First-principles data

According to Boltzmann equation in PET-OMat, on a structure that the potential relaxed and DFT didn't, beta-VTeO4 (P2_1/c, no. 14) (temperature: 300) has an average fractional linewidth Γ/ω at T = 300 K from the phonon BTE with an ML potential of 2.31 %, an off-diagonal share of the lattice thermal conductivity at 300 K in an MLIP-based BTE calculation of 11.94 %, a Γ_4ph/Γ_total of heat-carrying modes (300 K, BTE, ML potential) of 8.5 % and a phonon MFP at 50% of cumulative κ_L at 300 K from the Boltzmann transport equation with an MLIP of 15.9 nm.
At the Boltzmann equation in PET-OMat, on a structure that the potential relaxed and DFT didn't level, rhombohedral FeF3 (R-3c, no. 167) (temperature: 300) shows an average fractional linewidth Γ/ω at T = 300 K from the phonon BTE with an ML potential of 2.72 %, an off-diagonal share of the lattice thermal conductivity at 300 K in an MLIP-based BTE calculation of 8.12 %, a Γ_4ph/Γ_total of heat-carrying modes (300 K, BTE, ML potential) of 12.8 % and a phonon MFP at 50% of cumulative κ_L at 300 K from the Boltzmann transport equation with an MLIP of 8.9 nm.
At the Boltzmann equation in PET-OMat, on a structure that the potential relaxed and DFT didn't level, ZrTiInN (P-3m1, no. 164) (temperature: 300) shows an average fractional linewidth Γ/ω at T = 300 K from the phonon BTE with an ML potential of 0.67 %, an off-diagonal share of the lattice thermal conductivity at 300 K in an MLIP-based BTE calculation of 0.63 %, a Γ_4ph/Γ_total of heat-carrying modes (300 K, BTE, ML potential) of 6.5 % and a phonon MFP at 50% of cumulative κ_L at 300 K from the Boltzmann transport equation with an MLIP of 29.7 nm.
At the Boltzmann equation in PET-OMat, on a structure that the potential relaxed and DFT didn't level, Gd2ReO5 (P4/n, no. 85) (temperature: 300) shows an average fractional linewidth Γ/ω at T = 300 K from the phonon BTE with an ML potential of 3.39 %, an off-diagonal share of the lattice thermal conductivity at 300 K in an MLIP-based BTE calculation of 21.37 %, a Γ_4ph/Γ_total of heat-carrying modes (300 K, BTE, ML potential) of 7.9 % and a phonon MFP at 50% of cumulative κ_L at 300 K from the Boltzmann transport equation with an MLIP of 15.2 nm.
According to Boltzmann equation in PET-MAD, on a structure that the potential relaxed and DFT didn't, Sc2GeTe4 (C2/m, no. 12) (temperature: 300) has an average fractional linewidth Γ/ω at T = 300 K from the phonon BTE with an ML potential of 27.07 %.
At the Boltzmann equation in PET-OMat, on a structure that the potential relaxed and DFT didn't level, Y3MoO6 (Ia-3, no. 206) (temperature: 300) shows an average fractional linewidth Γ/ω at T = 300 K from the phonon BTE with an ML potential of 1.10 %, an off-diagonal share of the lattice thermal conductivity at 300 K in an MLIP-based BTE calculation of 5.00 %, a Γ_4ph/Γ_total of heat-carrying modes (300 K, BTE, ML potential) of 2.0 % and a phonon MFP at 50% of cumulative κ_L at 300 K from the Boltzmann transport equation with an MLIP of 146.4 nm.
According to Boltzmann equation in PET-MAD, on a structure that the potential relaxed and DFT didn't, LiGeSbTe3 (P3m1) (temperature: 300) has an average fractional linewidth Γ/ω at T = 300 K from the phonon BTE with an ML potential of 12.58 %.
At the Boltzmann equation in PET-OMat, on a structure that the potential relaxed and DFT didn't level, Sr2Co(SO3)3 (P-1, no. 2) (temperature: 300) shows an average fractional linewidth Γ/ω at T = 300 K from the phonon BTE with an ML potential of 4.95 %, an off-diagonal share of the lattice thermal conductivity at 300 K in an MLIP-based BTE calculation of 37.20 %, a Γ_4ph/Γ_total of heat-carrying modes (300 K, BTE, ML potential) of 13.6 % and a phonon MFP at 50% of cumulative κ_L at 300 K from the Boltzmann transport equation with an MLIP of 7.1 nm.